Calculated properties

compound; functional; remark; pair binding energy for neutral pair from neutral constituents (> 0 is attractive) [eV]
Nb substituting for Mo next to C substituting for S in free-standing single-layer 2H-MoS2; rev-vdW-DF2; not checked against measurements; 0.02
pair of neighbouring O_Te substitutional defects in the same plane of a free-standing 2H-MoTe2 monolayer; HSE06; not checked against measurements; -0.15